DFT results

Compound, Space group, Case, Theory, Remark, Result
W-Ni compound WNi3, "P63/mmc, no. 194", -, r2SCAN+rVV10, -, density of states within about 0.2 eV of the Fermi energy 0.918 states/eV per atom
SbInF6, "R-3, no. 148", -, HSE06+BSE, -, lowest direct exciton binding energy 0.870 eV; excitation energy of the lowest-lying bright excitonic state 3.810 eV; refractive index at 589 nm including excitonic effects 1.892
C6H8N2O2, "P21/c, no. 14", -2% biaxial strain in the (010) plane, PET-OMAD-S+D3(BJ) (machine-learned potential), -, strain energy 0.784 meV/atom; avg. in-plane stress (+ = tension) -0.746 GPa
Cd4OS3, "Pmn21, no. 31", -1.5% uniaxial strain along [100], SevenNet-l3i5 (machine-learned potential), -, V/N 23 Å³/atom
molybdenum palladium sulfide MoPdS4, "P21/c, no. 14", -, SevenNet-0 (machine-learned potential), -, bulk modulus K 91 GPa
magnesium yttrium nickel silicide MgY2Ni4Si3, "P-4m2, no. 115", -, OFR2, -, density of states within about 0.2 eV of the Fermi energy 0.602 states/eV per atom
CuGeSiP3, "Cc, no. 9", -, DFT-r2SCAN, -, formation enthalpy -0.2 eV per atom
Co-Pt-Pd-Ni compound Co3PtPdNi7, "Pmmm, no. 47", -, EAM (force field), -, bulk modulus K 181 GPa
Ag-Zn-In compound Ag2Zn3In3, "R32, no. 155", on the lattice of Ag2Zn3Al3, DFT (LDA), -, calculated band gap Eg 0.0 eV
La6C2SnSb, "Fm-3m, no. 225", -, HSE03, -, bulk modulus K 67 GPa
K3MgZn2P3O12, "C2, no. 5", on the lattice of K3MgZn2As3O12, DFT-HSE06, -, calculated band gap Eg 5.8 eV
SrPb3Zr2S4Te4, "Amm2, no. 38", -, DFT-HSE06, -, calculated smallest direct gap 1.167 eV
Cr-Fe-Co compound Cr3FeCo4, "I4/mmm, no. 139", -3% biaxial strain in the (001) plane, DFT-PBEsol, doubtful, magnetization M 0.0 μB per atom
MgZnSiAl2, "I4mm, no. 107", -, DFT (LDA), -, reflectance (589 nm) 66.37 %; refractive index at 589 nm 5.464; k at 589 nm 4.817; k at 193 nm 2.157
C12H16Cl4N2O6Pt, P-1, at 8 GPa, r2SCAN+SOC, doubtful, directional harmonic mean hole mass ⟨1/mh*⟩⁻¹ 2.642 m_0
indium telluride In2Te, "Cmcm, no. 63", at 4 GPa, rev-vdW-DF2, -, density of states within about 0.2 eV of the Fermi energy 0.409 states/eV per atom